Simulation summary

DFT-PBE gives MgMnOSe in Pm (-1% biaxial strain in the (010) plane) a magnetic moment of 0.0 μ_B/atom.
rev-vdW-DF2 gives Ge2VSbTe5 in P3m1 (+1.6% biaxial strain in the (0001) plane) a volume of 28 Å³ per atom.
DFT (LDA) predicts that monoclinic ScIn4Al3N8 in Pm, No. 6 has a hole conductivity effective mass (directional harmonic mean) of 0.632 m_0.
DFT-PBEsol predicts that 2H-zinc sulfide (+2.25% strain along [0001], no Poisson relaxation) has an avg. NN distance r_NN of 2.334 angstrom, a shortest Zn–neighbor distance in the first coordination shell of 2.334 angstrom and a longest Zn–neighbour distance in the first coordination sphere of 2.353 angstrom.